PBEsol+DMFT gives AgTi2 (I4/mmm) a largest screened d-shell local moment in the paramagnetic phase of 0.124 Bohr magnetons, a maximum instantaneous local moment of a d shell of 1.679 Bohr magnetons and a m*/m_band of 1.177.
PBEsol+DMFT predicts that Mg3Ni2Rh (P4/mmm) has a largest screened d-shell local moment in the paramagnetic phase of 0.056 Bohr magnetons, a maximum instantaneous local moment of a d shell of 0.963 Bohr magnetons and a m*/m_band of 1.212.
PBEsol+DMFT gives Au2Ti (I4/mmm) (under biaxial strain of +2.4% in the (100) plane) a largest screened d-shell local moment in the paramagnetic phase of 0.441 Bohr magnetons, a maximum instantaneous local moment of a d shell of 1.690 Bohr magnetons and a m*/m_band of 1.510.
PBEsol+DMFT predicts that NiCuP2 (P-3m1) has a largest screened d-shell local moment in the paramagnetic phase of 0.033 Bohr magnetons, a maximum instantaneous local moment of a d shell of 1.010 Bohr magnetons and a m*/m_band of 1.055.
PBEsol+DMFT gives CrTe2 (Pa-3) a largest screened d-shell local moment in the paramagnetic phase of 3.741 Bohr magnetons and a maximum instantaneous local moment of a d shell of 3.916 Bohr magnetons.
PBEsol+DMFT gives Ru3Sc2Si3Ti (Amm2) a largest screened d-shell local moment in the paramagnetic phase of 0.116 Bohr magnetons, a maximum instantaneous local moment of a d shell of 1.589 Bohr magnetons and a m*/m_band of 1.163.
PBEsol+DMFT predicts that STi (P6_3/mmc) has a largest screened d-shell local moment in the paramagnetic phase of 0.217 Bohr magnetons, a maximum instantaneous local moment of a d shell of 1.621 Bohr magnetons and a m*/m_band of 1.286.
PBEsol+DMFT gives Hf2MoS4Se4Ta (C2/m) (remark: not the ground state) a largest screened d-shell local moment in the paramagnetic phase of 2.164 Bohr magnetons and a maximum instantaneous local moment of a d shell of 2.611 Bohr magnetons.
PBEsol+DMFT predicts that AlCo2CuPt2 (P4mm) has a largest screened d-shell local moment in the paramagnetic phase of 1.518 Bohr magnetons, a maximum instantaneous local moment of a d shell of 1.867 Bohr magnetons and a m*/m_band of 2.851.
PBEsol+DMFT gives LiPdSnY (F-43m) a largest screened d-shell local moment in the paramagnetic phase of 0.008 Bohr magnetons and a maximum instantaneous local moment of a d shell of 0.736 Bohr magnetons.
PBEsol+DMFT predicts that CuNi4Zn5 (P4/mmm) has a largest screened d-shell local moment in the paramagnetic phase of 0.037 Bohr magnetons, a maximum instantaneous local moment of a d shell of 0.905 Bohr magnetons and a m*/m_band of 1.212.
PBEsol+DMFT predicts that In2NbTi (P4/mmm) has a largest screened d-shell local moment in the paramagnetic phase of 0.181 Bohr magnetons, a maximum instantaneous local moment of a d shell of 1.731 Bohr magnetons and a m*/m_band of 1.204.
PBEsol+DMFT gives CaLa2Co2 (P2/m) a largest screened d-shell local moment in the paramagnetic phase of 0.370 Bohr magnetons, a maximum instantaneous local moment of a d shell of 1.491 Bohr magnetons and a m*/m_band of 1.385.
PBEsol+DMFT gives CoNiP4W2 (P-3m1) a largest screened d-shell local moment in the paramagnetic phase of 0.057 Bohr magnetons, a maximum instantaneous local moment of a d shell of 1.308 Bohr magnetons and a m*/m_band of 1.119.
PBEsol+DMFT gives Cr2FeS4 (C2/m) a largest screened d-shell local moment in the paramagnetic phase of 0.828 Bohr magnetons, a maximum instantaneous local moment of a d shell of 2.132 Bohr magnetons and a m*/m_band of 1.879.
PBEsol+DMFT predicts that LiPt2Ru (P4/mmm) has a largest screened d-shell local moment in the paramagnetic phase of 0.281 Bohr magnetons, a maximum instantaneous local moment of a d shell of 1.603 Bohr magnetons and a m*/m_band of 1.182.
PBEsol+DMFT gives Mn2N (Pnnm) a largest screened d-shell local moment in the paramagnetic phase of 2.647 Bohr magnetons and a maximum instantaneous local moment of a d shell of 3.115 Bohr magnetons.
PBEsol+DMFT predicts that MnO (Cmc21) has a largest screened d-shell local moment in the paramagnetic phase of 4.772 Bohr magnetons and a maximum instantaneous local moment of a d shell of 4.795 Bohr magnetons.
PBEsol+DMFT gives NbS2Se2W (R3m) a largest screened d-shell local moment in the paramagnetic phase of 0.211 Bohr magnetons, a maximum instantaneous local moment of a d shell of 1.700 Bohr magnetons and a m*/m_band of 1.136.
PBEsol+DMFT gives PdPtS8Sn2 (P-1) (under biaxial strain of +3.6% in the (100) plane) a largest screened d-shell local moment in the paramagnetic phase of 0.025 Bohr magnetons and a maximum instantaneous local moment of a d shell of 0.987 Bohr magnetons.
PBEsol+DMFT predicts that BaCoNiP2 (I-4m2) has a largest screened d-shell local moment in the paramagnetic phase of 0.297 Bohr magnetons, a maximum instantaneous local moment of a d shell of 1.436 Bohr magnetons and a m*/m_band of 1.317.
PBEsol+DMFT predicts that TiW (Cmmm) has a largest screened d-shell local moment in the paramagnetic phase of 0.222 Bohr magnetons, a maximum instantaneous local moment of a d shell of 1.628 Bohr magnetons and a m*/m_band of 1.146.
PBEsol+DMFT gives anti-CdI2-type Ti2O (P-3m1) a largest screened d-shell local moment in the paramagnetic phase of 0.063 Bohr magnetons, a maximum instantaneous local moment of a d shell of 1.575 Bohr magnetons and a m*/m_band of 1.218.
PBEsol+DMFT predicts that Pd3Se5Te (P3m1) (constrained to the Pt3TeSe5 lattice) has a largest screened d-shell local moment in the paramagnetic phase of 0.047 Bohr magnetons, a maximum instantaneous local moment of a d shell of 0.960 Bohr magnetons and a m*/m_band of 1.034.